m-hafnium dioxide, Sn_Hf center, μ_tot(q = +1) = 1 μB, μ_tot(q = 0) = 0 μB
functional: HISS
remark: such values missed their lab check
Eem for electron capture at q = +1 (vertical, if radiative): 4.48 eV